Calculated properties

Ca3In2Al (No. 123) by PET-MAD-S 1.6 (machine-learned potential) (remark: without LO-TO splitting) -> top optical phonon 213 cm-1
Ca2PbCl6 (C2/m), on the lattice of Ca2PbBr6 by hybrid DFT (HSE06) -> calculated band gap 4.95 eV
Au3Ag2 (No. 71) by HSE12 -> density of states within about 0.2 eV of the Fermi level 0.220 states/eV per atom
SrNiAuCd (R3m), +4.5% biaxial strain in the (11-20) plane by r²SCAN+SOC -> calculated band gap 0.00 eV
TiPt2Se6 (No. 164), pressure: 2 GPa by r²SCAN+D3(BJ) (remark: without LO-TO splitting) -> top optical phonon 302 cm-1
LaAuPd2 (No. 160) by DFT (PBEsol) -> bulk modulus 94 GPa
AgMg5 (No. 189) by MS2 -> density of states within about 0.4 eV of the Fermi level 0.296 states/eV per atom
Sc6AlGaN2 (Fm-3m) by hybrid DFT (HSE06) -> energy of formation -1.22 eV/atom
Ag7Sn (No. 225), (111) in-plane biaxial strain of +1.5% by N12 (remark: without LO-TO splitting) -> top optical phonon 164 cm-1
ZnSiSe3 (R-3) by SCAN+rVV10 -> volume 21.5 Å³/atom
Mg2CdZnSe4 (P-4m2), -2% biaxial strain in the (110) plane by DFT (r2SCAN) -> volume 25.6 Å³/atom
Ga4Al2P3As3 (P-4m2) by DFT (r2SCAN) -> volume 21.5 Å³/atom
ordered MgSe0.4Te0.6 (No. 119) by rMS-RPBEl -> volume 31.7 Å³/atom
Zr2PdAl3 (No. 166) by r²SCAN+D3(BJ) -> density of states within about 0.2 eV of the Fermi level 0.868 states/eV per atom
3R graphite (carbon), under +1.12% shear between [1-100] and [11-20] by optB88-vdW (remark: without LO-TO splitting) -> top optical phonon 1559 cm-1; vs lab value: unstrained C (diamond, Fd-3m): highest zone-centre phonon 1332 cm⁻¹ (single crystal, T2g, Raman)
ScInO (No. 166) by SevenNet-0 (machine-learned potential) (remark: doubtful: it relaxed to a cell whose proportions differ from the given one's by over 8%) -> lowest optical phonon at the zone centre (negative if imaginary) 15.39 cm⁻¹
BaSrAlTaO6 (No. 216) by PET-OMat-S (machine-learned potential) (remark: doubtful: the cell and its end members may not have kept one structure) -> energy of mixing from Sr2AlTaO6 and Ba2AlTaO6 in the Fm-3m structure 8.011 meV/atom
Zr5C2N3 (No. 187) by PET-OMat-S (machine-learned potential) -> volume 12.9 Å³/atom
MnNi5 (No. 187) by PET-OMat-S (machine-learned potential) (remark: without LO-TO splitting) -> top optical phonon 296 cm-1
TiNiGe (No. 62), (001) in-plane biaxial strain of -1.5% by DFT (r2SCAN) -> lowest optical phonon at the zone centre (negative if imaginary) 114.2 cm⁻¹
Ti2Ga3B (No. 44) by DFT (r2SCAN) -> density of states within about 0.4 eV of the Fermi level 0.305 states/eV per atom, highest zone-centre vibration of the computed cell 606.3 cm⁻¹
LaYCN2O2 (No. 156) by SevenNet-l3i5 (machine-learned potential) -> bulk modulus 110 GPa
YMn2Al2C (No. 123) by DFT (LDA) -> density of states within about 0.4 eV of the Fermi level 0.598 states/eV per atom, spin polarisation near the Fermi level -9.32 %, largest spin moment on one atom 0.875 μB
ordered Sn0.2Ge0.8Se0.8Te0.2 (No. 160) by DFT (LDA) -> calculated smallest direct gap 0.368 eV
Ir2Si (No. 139), lattice fixed to that of Pt2Si by DFT (r2SCAN) -> mean distance to the nearest neighbour 2.471 Å, mean distance from the Ir site to its 10 nearest neighbours 2.700 Å
ordered Mg0.4Cd0.2Zn0.4Se (No. 160), (0001) in-plane biaxial strain of +0.5% by hybrid DFT (HSE06) -> calculated band gap 2.19 eV
tin(IV) nitride (Sn3N4) (No. 166) by DFT (LDA) (remark: without LO-TO splitting) -> top optical phonon 643 cm-1
Be3Zn3SeTe5 (No. 156) by DFT (PBEsol) -> elastic Debye temperature 274.3 K
Ca4Zn4S5Se3 (P3m1) by DFT (PBEsol) (remark: without LO-TO splitting) -> top optical phonon 367 cm-1
AlSn3C3N (No. 6) by hybrid DFT (HSE06) -> calculated band gap 1.83 eV
Pd5Cu (No. 123) by DFT (PBEsol) -> density of states within about 0.2 eV of the Fermi level 1.778 states/eV per atom
Sr2SBr2 (No. 166) by PET-OMAD-S+D3(BJ) (machine-learned potential) (remark: without LO-TO splitting) -> top optical phonon 231 cm-1